[PBEsol on r2SCAN geometries] Os-Al compound OsAl [Pm-3m, no. 221], Sc impurity, element-rich limits at μi = μi(pure element) or where a vacancy formation energy reaches zero, other compounds neglected (remark: the same calculation in r2SCAN missed its lab check; this route is in doubt): equilibrium activation energy of diffusion by Os vacancies, from its most stable site (Os-rich) = 4.82 eV, equilibrium activation energy of diffusion by Al vacancies, from its most stable site (Os-rich) = 6.13 eV, equilibrium activation energy of diffusion by Os vacancies, from its most stable site (Al-rich) = 3.48 eV, equilibrium activation energy of diffusion by Al vacancies, from its most stable site (Al-rich) = 7.61 eV
[HISS] B_Si–H complex near the interface of HfO2/SiO2 on Si0.75Ge0.25(001) strained to Si, 7.3 Å deep in Si0.75Ge0.25, from interface 1 at its top (001) face bordering SiO2 (remark: one site in one model; not checked against measurements): binding energy (positive if bound) relative to a free H atom (charge -1 before and after) = 0.88 eV, binding energy (positive if bound) relative to a free H atom (Fermi level at the VBM of Si0.75Ge0.25) = 2.33 eV, binding energy (positive if bound) relative to a free H atom (Fermi level at mid-gap of Si0.75Ge0.25) = 1.75 eV, binding energy (positive if bound) relative to a free H atom (Fermi level at the CBM of Si0.75Ge0.25) = 1.16 eV
[DFT-HSE06] cassiterite (SnO2), pair made of a gallium-on-tin substitution and a nitrogen-on-oxygen substitution (Ga_Sn–N_O), charge -1, spin 1/2, about C2v symmetry, nucleus: Ga with 5 O at 1.98 to 2.04 Å and 1 N at 2.03 Å, part of the defect, 2.03 Å from the atom with the most spin (remark: the isotropic part lacks core polarization): principal ⁶⁹Ga hyperfine value (smallest in size) = -95.0 MHz, principal ⁶⁹Ga hyperfine value (middle in size) = -97.1 MHz, principal ⁶⁹Ga hyperfine value (largest in size) = -99.9 MHz
[PBE0-D3(BJ)//ωB97X-D3(BJ)] reactant complex of the gas-phase protolysis Rh(EtCp)(cod) + HCl → Rh(cod)Cl + EtCpH, singlet; EtCpH: 1-ethylcyclopentadiene, cod: 1,5-cyclooctadiene (remark: not checked against measurements): enthalpy at 298 K relative to the separated reactants = -30.3 kJ/mol
[r2SCAN on r2SCAN+rVV10 geometries] free-standing wz-AlN(0001) (bulk space group P6_3mc, thickness of 7 cation layers), p(2×2), +P face capped with 3 OH⁻ and −P face with 3 H⁺, 1 Lu on Al sites per 33 Å², dopants in the top cation layer of the +P face (remark: the same calculation in r2SCAN+rVV10 missed its lab check; includes a lasting rearrangement of the host): segregation energy from the film's middle (negative if favorable) = -3.095 eV per Lu
[harmonic transition-state theory on rev-vdW-DF2] the reaction Ti(N(CH3)2)2Cl2* → Ti(CH3NCH2)(N(CH3)2)Cl2* + H* on Si-terminated C54-TiSi2(111) precovered with 7.3 CH3 per nm², 1.36 nm² cell (remark: this method missed its lab check on clean surfaces' barriers; the layer has a lower arrangement that the search missed; the surface itself rearranges; counts from the reactant's rearranged layer; may include a further rebuilding of the surface; may be too fast, as any rise to the separated fragments isn't counted): log10 of the reaction probability per collision from the gas (300 °C, if the layer doesn't block it) = -14.4
[B3LYP-D4/C-PCM] the aqueous cleavage of the Al-As bond of Al(OH)2(H2O)-AsH2 (a cluster model of AlAs) by OH⁻, 3 further explicit waters, etchant at 1 mol/L, hydrolysis (remark: this method missed its lab check; the metal has fewer neighbors than in many solids, so may react far more easily than its film; the metal may hold too few waters; ωB97M-V's barriers on metals are below measured ones): Gibbs energy rise at 25 °C (between the two points that set ωB97M-V's barrier) = 35.2 kJ/mol
[rev-vdW-DF2] reaction Ru(Me-amd)2(CO)2* → Ru(Me-amd)2(CO)* + CO* on Ru(0001) precovered with 5.0 CH3 per nm², 1.59 nm² cell, Me-amd: N,N'-dimethylacetamidinate (remark: this method missed its lab check on clean surfaces' barriers; any barrier to entering the layer is left out): energy of the transition state relative to the gas-phase reactant = -1.52 eV
[DD-PBE0 on HSE06 geometries] w-AlN, pair made of a hafnium-on-aluminum substitution and a vacant nitrogen site (Hf_Al–Va_N), charge +1, spin 1/2, about Cs symmetry, nucleus: N with 4 Al at 1.88 to 1.91 Å, 3.57 Å from the atom with the most spin, mean of 2 alike: isotropic ¹⁴N hyperfine coupling a = 5.72 MHz, axial ¹⁴N hyperfine coupling b (A∥ = a + 2b) = 0.76 MHz, quadrupole coupling eQVzz/h of ¹⁴N = 0.46 MHz, net spin on the atom (in its Voronoi cell) = 0.015 electrons
[r2SCAN on r2SCAN+rVV10 geometries] bare (001) surface of monoclinic HfO2, surface Hf atom (bonded to 6 O; 0.8 Å below the adsorbate-free surface's top heavy atom) beside intact adsorbed HCOOH, surface concentration Γ = 0.95 nm⁻² (remark: the surface is metastable, as it has a lower form; at best metastable, as a reacted form is lower; a bond of the surface opens): Bader charge of Hf (ground state) = 2.65 e, Bader charge of Hf (with the core hole, counting its charge) = 2.79 e
[r2SCAN-D4/SMD//B3LYP-D4 with no outer waters and a literature proton hydration energy] aqueous [TiOCl2(OH)(H2O)2]⁻/[TiCl2(OH)3(H2O)]²⁻ couple (remark: the same calculation in ωB97M-V/SMD missed its lab check; the method's mean absolute error on like measurements is 0.26 V): standard reduction potential vs SHE = -1.49 V
[DFT-HSE06] HfZrO4 (hafnium zirconium oxide) [Pc, no. 7], pair made of an yttrium-on-zirconium substitution and a vacant oxygen site (Y_Zr–Va_O), on the O sublattice with 1 Hf and 2 Zr neighbours, average bond length 2.11 Å, total magnetization 1 μB for q = 0 and 0 μB for q = -1, in a metastable structure at q = -1 (remark: the pair isn't bound at some charges): transition level above valence band (0/-1) = 4.44 eV, transition level below conduction band (0/-1) = 1.18 eV
[HSE06 on r2SCAN geometries] amorphous Ga-Zn oxide (Ga:Zn = 2:1), O atom (bonded to 2 Ga and 1 Zn; 3.42 Å from the defect) at interstitial H (charge +1; as a hydroxyl; nearest metals Ga at 2.4 Å, Zn at 2.5 Å, Zn at 2.6 Å, Ga at 2.7 Å and Ga at 3.0 Å) (remark: such values missed their lab check; a learned potential made the glass; includes a lasting rearrangement of the glass): quadrupole coupling C_Q of ¹⁷O = 6.22 MHz
[PBEsol ΔSCF on r2SCAN+rVV10 geometries] uncovered (110) face of molybdenum, C atom (in C11H13Hf; bonded to H, 2 C and Hf; one of 9 alike) of reacted HfCp2Me2 (split into C11H13Hf (on Mo) and CH3 (on Mo)), surface concentration Γ = 0.89 nm⁻² (remark: not checked against measurements; other products may be lower): core-level C 1s binding-energy shift (relative to C bonded to H, 2 C and Hf in gaseous HfCp2Me2, after adding the adsorbate-free surface's work function) = -0.71 eV
[r2SCAN on r2SCAN+rVV10 geometries] a-Y2O3, one H2 molecule, most favorable site in one cell, center to nearest glass atom 2.44 Å before insertion, shortest contact after insertion 2.10 Å for H–O (remark: not checked against measurements; a learned potential made the glass; for the intact gas, which may also react with the glass): solution energy (from the free gas, negative if bound) = 0.06 eV
[HSE06 on r2SCAN geometries] amorphous In-Ga oxide (In:Ga = 1:2), H atom (neighbours Ga at 1.63 Å (which has 3 O), In at 1.87 Å (4 O); nearest O at 2.48 and 2.66 Å) at interstitial H (charge -1; as H on metal; nearest metals Ga at 1.6 Å, In at 1.9 Å, Ga at 2.9 Å, Ga at 3.3 Å and In at 3.6 Å) (remark: such values missed their lab check, which had only other elements; a learned potential made the glass; usually not the lowest form at this charge): quadrupole coupling C_Q of ²H = 0.077 MHz, field-gradient asymmetry η = 0.39
[PBEsol ΔSCF on r2SCAN+rVV10 geometries] bare, distorted (100) surface of cubic TaN, Mo atom (in ClMoO2; bonded to 2 O and Cl, and to N and Ta of the surface) of the adsorbed product of the step MoO2Cl2 → MoO2Cl* + Cl*, surface concentration Γ = 0.65 nm⁻² (remark: its lab check passed, but had no case like this; the thin slab distorts; the surface is metastable, as it has a lower form; the program warned about the relaxation's electronic state; the slab is probably too thin, so it may be 0.4 eV off; its calibration, in a metal, may not carry over; the product may have lower forms; less sure for a transition metal in a compound): core-level Mo 3d5/2 binding energy (from the Fermi level, calibrated to one measured line) = 228.51 eV
[DFT-r2SCAN] amorphous In-Zn oxide (In:Zn = 1:5), O atom (bonded to 1 In and 3 Zn; 3.03 Å from the defect) at interstitial H (charge -1; as H on metal; nearest metals Zn at 1.7 Å, Zn at 1.7 Å, Zn at 1.9 Å, Zn at 3.1 Å and Zn at 3.2 Å) (remark: such values missed their lab check; a learned potential made the glass; usually not the lowest form at this charge): quadrupole coupling C_Q of ¹⁷O = 1.73 MHz, field-gradient asymmetry η = 0.38
[r2SCAN-D4//ωB97X-D3(BJ)] gas-phase dissociative ionization e⁻ + Co(NH2)(cod) → Co(NH2) + cod⁺ + 2 e⁻, cod: 1,5-cyclooctadiene (remark: not checked against measurements): thermochemical threshold energy at 0 K = 10.70 eV
[r2SCAN+rVV10//rev-vdW-DF2] reaction SiH2I2* → SiH2I* + I* on Si-terminated NiSi2(111) precovered with 5.2 CH2CHCH2 per nm², periodic surface cell of 1.15 square nanometres (remark: the same calculation in rev-vdW-DF2 missed its lab check on clean surfaces' barriers; the surface itself rearranges; the layer has a lower arrangement that the search missed; the barrier may be too high, as the path starts above the reactants' lowest state; the layer rearranges into a higher form than its reference, and a lower one may exist; the search may have missed a lower arrangement of the layer; only an estimate, as no saddle converged): activation barrier from the adsorbed reactant = 1.78 eV, reverse activation barrier from the separately adsorbed products = 2.41 eV
[r2SCAN ΔSCF on r2SCAN+rVV10 geometries] Ge(100)-(2×1), with one OH and one H on each dimer, and every OH on the same side of the row, Al atom (in AlCl2; bonded to 2 Cl, and to 2 O of the surface) of the adsorbed product of the step O-H* + AlCl3 → O-AlCl2* + HCl, coverage 0.78 per nm² (remark: its lab check passed, but had no case like this; its calibration, in a metal, may not carry over; the product may have lower forms): core-level Al 2p3/2 binding energy (from the vacuum level of the adsorbate-free surface, calibrated to one measured line) = 79.05 eV
[HISS] InGaZnO4 (indium gallium zinc oxide) [P2/m, no. 10], pair made of a hafnium-on-indium substitution and fluorine at an interstitial site (Hf_In–F_i), cation-ordered structure, In site coordinated by 6 O, average distance 2.19 Å, total magnetic moment 1 μB for q = +1 and 0 μB for q = 0, metastable configuration for q = +1 (remark: this method missed its lab check): transition level above valence band (+1/0) = 1.02 eV, transition level below conduction band (+1/0) = 3.02 eV
[r2SCAN+rVV10] Au(100) slab, initially bare, with Cl surface coverage of 3.0 atoms per square nanometre, reaction 1/2 Cl2(g) → Cl(surface), in-plane supercell area: 1.34 nm2 (remark: this method missed its lab check): mean reaction energy (from zero up to this coverage) = -1.60 eV, mean reaction energy (from 0.7 per nm² up to this coverage) = -1.61 eV
[r2SCAN+rVV10] low-cristobalite SiO2(101) (single-silanol coverage: 4.9 nm⁻²), band of the Zn-C stretch of CH2 bonded to C and Zn (one mode per cell) at the reacting site after the step O-SiMe3* + ZnEt2 → O-ZnEt* + SiMe3Et (earlier: SiMe3(NMe2) binds at O-H and loses NMe2 as HNMe2), slab model with a cell area of 1.6 nm² (remark: not checked against measurements; the product may have lower forms; less sure, as it couples to atoms that were held): infrared intensity (per cell, field normal to the surface) = 9.6 km/mol
[r2SCAN+rVV10] initially bare diamond(100), with symmetric dimers (2×1), after adsorbing 1.0 HF per nm², in-plane supercell area: 1.01 nm2 (remark: from a provisional projection; r2SCAN+rVV10's magnetism here may be an artefact): mean ICOHP of the intact back bonds to C before the modification (surface C bonded to 1 F of the added atoms) = -12.84 eV, mean ICOHP of the intact back bonds to C after the modification (surface C bonded to 1 F of the added atoms) = -10.42 eV
[r2SCAN+rVV10] a rearranged form of fluorinated β-Ga2O3(010), with terminal F and bridging F, after replacing 2.2 O per nm² by 2 F each, 1.37 nm² cell (remark: a rebuilt layer, which a real surface needn't reach): highest occupied level of the slab's upper half (relative to vacuum) = -8.77 eV
[LAK on r2SCAN geometries] amorphous In2O3, In atom (bonded to 5 O and 1 H; to 6 O without the defect; 2.04 Å from the defect) at an O vacancy holding two H (charge +2; as one H on metal and a hydroxyl; the missing O was bonded to 3 In; nearest metals In at 2.2 Å, In at 2.3 Å, In at 2.4 Å, In at 3.2 Å and In at 3.2 Å) (remark: such values missed their lab check, which had only other elements; a learned potential made the glass; the sign means little, as η is near 1): quadrupole coupling C_Q of ¹¹⁵In = 129 MHz
[PBEsol ΔSCF on r2SCAN geometries] hexagonal GaN, pair made of a zinc-on-gallium substitution and a vacant nitrogen site (Zn_Ga–Va_N), charge 0, atom: Ga with 3 N at 1.95 to 1.96 Å, 1.9 Å from the defect (remark: such values missed their lab check, which had only other elements): core-level Ga 2p binding-energy shift (relative to the perfect crystal) = 0.19 eV
[rev-vdW-DF2] reaction Co(CO)* → Co* + CO* on Si-terminated CoSi2(111) (remark: this method puts whole depositions too far uphill): reaction energy (each species adsorbed separately) = 0.49 eV
[transition-state theory on r2SCAN+rVV10] Si0.5Ge0.5(100)-(2×1) with one Cl per dimer atom, etch step H(g) → H (on its neighbour Si), with the surface's Si-Si parted (the first reaction of H• near the Si-Si back bond of (*GeCl)(*Si)2SiCl), near the site: one Si atom starts bonded to Si at 2.36, Si at 2.36, Si at 2.39, Ge at 2.41 Å, 1.22 nm² cell (remark: this method missed its lab check on barriers; another bond may react more easily; one random arrangement of the alloy; semilocal DFT tends to lower or remove radicals' barriers; the saddle may be that of another motion): log10 of the rate of crossing the barrier in s⁻¹ (from the gas at 1 Torr, per free site, 250 °C) = 5.6, log10 of the rate of crossing the barrier in s⁻¹ (from the gas at 1 Torr, per free site, 600 °C) = 5.5
[r2SCAN+rVV10] Si-rich a-SiN:H with 13 at.% H (Si52N56H16 model), reaction Si-N + HCl → Si-Cl + H-N of one molecule with one Si-N bond, at one 1.76 Å bond picked for a low transition state, with the attacked Si bonded to 3 N and 1 Si, and the leaving N to 3 Si at angles of 106° and 117° to the bond, with the molecule beside it, before it reacts (remark: the glass is a bond-switching model): distance from the attacked Si to the leaving N = 1.76 Å, distance from the attacked Si to the molecule's Cl = 4.68 Å, distance from the molecule's Cl to the transferred H = 1.30 Å, distance from the leaving N to the transferred H = 4.14 Å
[DFT-r2SCAN] TaSi2 (tantalum silicide) [P6222, no. 180], free-standing [0001] NW (diameter 0.65 nm), 15-atom Ta5Si10 repeat unit (remark: this method missed its lab check on elements' work functions; partly reconstructed from the ideal cut): work function = 4.47 eV